As1 Sb1 Se2 U2 (P2_1/m, #11), 2:2 superlattice by BEEF-vdW => density of electronic states g(E) within roughly 0.4 eV on either side of the Fermi level 1.491 states/eV per atom, spin polarization around the Fermi energy 82.28 %, largest on-site spin moment 2.476 μB
Cd1 Nb2 Ti1 (P4_2/mmc, #131) by PBEsol+DMFT => maximum PM-phase persistent d-shell moment 0.273 μB, maximum equal-time d-shell moment 1.784 μB, quasi-particle mass in units of the bare band mass 1.213
Mn1 Ti2 (I4/mmm, #139) by r²SCAN => cell volume per atom 14.5 A^3/atom
Au1 In3 Pd1 (P2/c, #13), 2:2 superlattice by PET-OMat-S (machine-learned potential) => K0 66 GPa
rock-salt ScN (Fm-3m) by PET-OMat-S (machine-learned potential) => polycrystalline longitudinal sound velocity 9.698 km/s, shear sound speed (polycrystalline) 5.993 km/s, Debye temperature from elastic constants 871.1 K; vs measured: Debye temperature 721 K
Cs2Pb2AsP (R3m), 1 + 1 superlattice by r²SCAN => formation energy per atom -0.43 eV atom⁻¹
Ge1 Si1 W1 Zr2 (Pmc2_1, #26), 2:2 superlattice by GGA-PBEsol => cell volume per atom 17.0 A^3/atom
B2 PdAl (Pm-3m) by rev-vdW-DF2 => cell volume per atom 14.5 A^3/atom